First-principles data

adsorbate-free GaAs(110), reaction Ga(CH3)3(g) → Ga(CH3)2* + CH3* (dissociative adsorption; Ga(CH3)2 goes to the As atom and CH3 to the In atom) at two bonded surface atoms (bare In and bare As), 1.35 nm² cell
functional: r²SCAN+rVV10
zero-point vibrational contribution to the energy of reaction, with the separated reactants as the zero of energy and the product as the final state: 0.05 eV

(10-10) surface of AlN, otherwise clean, reaction Zn(C2H5)2(g) + NH2* → NH(ZnC2H5)* + C2H6(g) (exchange with a surface group; the two bonds swap partners) at a surface Al atom, a neighbouring N bears H, 1.23 nm² cell
functional: r²SCAN+rVV10
zero-point contribution to the reaction energy, with reactants and products each at infinite separation: 0.01 eV

LaF<sub>3</sub>(0001) facet, ligand transfer F* + AlCl(CH3)2 → CH3* + AlFCl(CH3), which hands CH3 to a top La atom (originally bonded to 9 F; already with 2 CH3 in place of as many F), 1.33 nm² cell
functional: r²SCAN+rVV10
remark: the ligand ends on another atom
zero-point contribution to the reaction energy with reactants and products both at infinite separation: -0.02 eV

MgF<sub>2</sub>(110) facet, ligand transfer F* + In(CH3)3 → CH3* + InF(CH3)2, which hands CH3 to a top Mg atom (originally bonded to 5 F), 1.58 nm² cell
functional: r²SCAN+rVV10
remark: the ligand ends on another atom
zero-point contribution to the reaction energy with reactants and products both at infinite separation: -0.03 eV

amorphous Si<sub>3</sub>N<sub>4</sub> substrate covered with NH<sub>2</sub> at 4.3 per nm² and NH at 4.3 per nm², etch step (*N)3Si(NH2) + HF(g) + HF(g) → (*N)3SiF + HF(g) + NH3(g) (HF replacing NH2, with a second HF as the proton's relay), at the Si that starts bonded to N at 1.72, N at 1.75, N at 1.77 and N at 1.77 Å, whose 1.72 Å bond breaks, 1.16 nm² cell
functional: r²SCAN+rVV10
remark: its edge-sharing tetrahedra may be unusually reactive; one patch of a glass that a learned potential made; one site of one small amorphous model; the surface is metastable, as it has a lower form
ZPE contribution to the overall reaction energy (reactants and products both separated): 0.04 eV

amorphous Si2N2O with 1.7 NH2, 3.4 OH and 3.4 NH per nm², etch step (*N)(*O)2Si(NH2) + HF(g) + NH3(g) → (*O)2SiF(NH2) + *NH + NH3(g) (HF breaking the Si-N back bond, with NH3 as the proton's relay), at the Si that starts bonded to O at 1.63, O at 1.64, N at 1.71 and N at 1.72 Å, whose 1.72 Å bond breaks, 1.18 nm² cell
functional: r²SCAN+rVV10
remark: its edge-sharing tetrahedra may be unusually reactive; one patch of a glass that a learned potential made; one site of one small amorphous model; the surface is metastable, as it has a lower form
ZPE contribution to the overall reaction energy (reactants and products both separated): 0.15 eV

vitreous Ga<sub>2</sub>O<sub>3</sub>, reaction Ga-O + H2 → Ga-H + H-O of one molecule with one Ga-O bond, at one 1.84 Å bond picked as typical, with the attacked Ga bonded to 5 O, and the leaving O to 3 Ga at angles of 99° and 129° to the bond
functional: r²SCAN+rVV10
remark: a learned potential made the glass; reducing the cations instead may be far more favourable; the attacked bond doesn't fully break
zero-point vibrational energy correction to the reaction energy (isolated molecule and bare glass as reactants): 0.22 eV

unpassivated W(110) surface, reaction O2 → O* + O* (dissociative adsorption), 1.13 nm² cell
functional: r²SCAN+rVV10
zero-point vibrational contribution to the energy of reaction, with the separated reactants as the zero of energy and the product as the final state: 0.04 eV